Computed values

With r2SCAN, we obtain for Mn₅Si in #38 a DOS(EF) of 0.51 per eV per atom.
Calculations on C₆H₁₂ClNO₂ in #4 with r2SCAN+rVV10 yield an electric field gradient Vzz at N of 1.98 ×10²¹ V/m², an EFG asymmetry parameter η at the N site of 1, a modulus of the nitrogen nuclear quadrupole coupling e²Qq/h of 0.979 MHz, a position of the highest-frequency peak in the nitrogen NQR spectrum of 0.977 MHz, an electric field gradient Vzz at Cl of 2.38 ×10²¹ V/m² and an EFG asymmetry parameter η at the Cl site of 0.64.
With r2SCAN, we obtain for Cu₃Ni in #12 a width of the photon-energy range with hyperbolic dispersion of 0.00 eV and an average interband contribution to Im(ε) in the 800–2500 nm range of 31.
With r2SCAN, we obtain for barium hydroxychloride in #62 a ratio of bulk modulus to shear modulus of 3.10, a longitudinal sound velocity of 3.70 km s⁻¹, a speed of sound (transverse waves) of 1.76 km s⁻¹, a mean sound speed of 1.98 km s⁻¹, a Debye temperature (ΘD) of 224 K and a minimal lattice thermal conductivity (k_min) of 0.58 W m⁻¹ K⁻¹.
With HSE06, we obtain for K₅TlCO₃Se₃ in #2 a theoretical bandgap of 2.52 eV.
With r2SCAN, we obtain for Mg₂₃La₆As in #225 a theoretical bandgap of 0.00 eV.
With r2SCAN+rVV10, we obtain for La₄SbP₂Se in #10 a real part of the dielectric constant at a wavelength of 633 nm of 8.4 and an imaginary dielectric function ε2(633 nm) of 6.3.
Calculations on Pd₃K₃As₂ in #166 with r2SCAN+rVV10 yield a nearest-neighbour bond length d(Pd–As) of 2.45 Å and a nearest-neighbour bond length d(K–As) of 3.29 Å.
With r2SCAN shifted to the HSE06 gap, we obtain for SrSeO4 in Cmce a n (E ∥ a, λ = 589 nm) of 1.67, a nb(589 nm) of 1.67 and a RI at 589 nm (along c) of 1.72.
Calculations on TlCoPaSe3 in Cmcm with r2SCAN+rVV10 yield a Tl 6s partial density of states at the Fermi level per eV per Tl atom of 0.003, a Tl 6p partial density of states at the Fermi level per eV per Tl atom of 0.032, a Co 3d partial density of states at the Fermi level per eV per Co atom of 0.41, a Pa 6d partial density of states at the Fermi level per eV per Pa atom of 0.17, a Pa 5f partial density of states at the Fermi level per eV per Pa atom of 0.41 and a Se 4p partial density of states at the Fermi level per eV per Se atom of 0.039.
Calculations on CsTlSnSe3 in C2/m with r2SCAN+rVV10 yield a n(Cs 5p) per atom summed over filled states of 6.0, an occupied Cs 5p band centre relative to the VBM of -7.86 eV, a n(Tl 6s) per atom summed over filled states of 1.9, an occupied Tl 6s band centre relative to the VBM of -4.07 eV, a n(Tl 6p) per atom summed over filled states of 1.0 and a n(Sn 5s) per atom summed over filled states of 1.2.
Calculations on BiLiNa₂Cl₆ in #146 with r2SCAN+rVV10 yield an energy separation ΔE to the next valence band of 0.56 eV.
Calculations on Y5RhSe4 in I4/mmm with r2SCAN yield an average volume per atom of 23.9 Å3/atom.
Calculations on Fe2Pd6Ag in C2/m with r2SCAN yield a product of resistivity and electron mean free path along the least favourable axis of 13.4 ×10⁻¹⁶ Ω m² and a spin polarization P of the electric current of 55 %.
Calculations on InMgHo in #189 with r2SCAN yield a Ho 5d partial density of states at the Fermi level per eV per Ho atom of 0.25, an In 5s partial density of states at the Fermi level per eV per In atom of 0.001 and an In 5p partial density of states at the Fermi level per eV per In atom of 0.087.
With r2SCAN, we obtain for Bi₂Sc₅As in #62 a theoretical band gap with SOC of 0.00 eV.
With r2SCAN, we obtain for LaSrB₁₂ in #123 a n(La 5d) per atom summed over filled states of 1.6, an occupied La 5d band center relative to the Fermi level of -4.68 eV, a n(La 4f) per atom summed over filled states of 0.2, an occupied La 4f band center relative to the Fermi level of -3.01 eV, a n(B 2p) per atom summed over filled states of 2.5 and an occupied B 2p band center relative to the Fermi level of -5.43 eV.
Calculations on Zr4IrC2 in Cmcm with r2SCAN yield a Zr 4d partial density of states at the Fermi level per eV per Zr atom of 0.42, an Ir 5d partial density of states at the Fermi level per eV per Ir atom of 0.22 and a C 2p partial density of states at the Fermi level per eV per C atom of 0.081.
Calculations on Hf2NbZn in P4/mmm with r2SCAN yield a modulus of the niobium nuclear quadrupole coupling e²Qq/h of 60.6 MHz, a position of the highest-frequency peak in the niobium NQR spectrum of 10.1 MHz, an electric field gradient Vzz at Zn of -2.66 ×10²¹ V/m², an EFG asymmetry parameter η at the Zn site of 0.00, a modulus of the zinc nuclear quadrupole coupling e²Qq/h of 7.85 MHz and a position of the highest-frequency peak in the zinc NQR spectrum of 2.36 MHz.
Calculations on AlMgNaH₆ in #102 with r2SCAN yield a hole effective mass in the ab plane of 1.5 mₑ and a hole effective mass along the c axis of 27 mₑ.
With r2SCAN, we obtain for AlZn₂CuIr₂Zr₃ in #38 a nearest-neighbour bond length d(Cu–Al) of 2.47 Å, a nearest-neighbour bond length d(Cu–Zn) of 2.50 Å, a nearest-neighbour bond length d(Ir–Al) of 2.69 Å and a nearest-neighbour bond length d(Zr–Ir) of 2.75 Å.
With r2SCAN, we obtain for LaRhAl in Pnma a modulus of rigidity (G) of 24.1 GPa, an elastic modulus (E) of 66.5 GPa, a Poisson's ratio of 0.38, a ρ of 7.08 g/cc, an incompressibility K of 89.4 GPa and a universal anisotropy index A^U of 0.86.
With GW (G0W0@r2SCAN), we obtain for AlScF₆ in #225 a theoretical bandgap of 12.47 eV.
Calculations on WMnSrBaO₆ in #216 with r2SCAN+U yield an avg. Bader vol. (Ba) of 21.3 Å3, an avg. Bader vol. (Sr) of 17.1 Å3, an avg. Bader vol. (Mn) of 9.2 Å3, an avg. Bader vol. (W) of 8.3 Å3 and an avg. Bader vol. (O) of 13.2 Å3.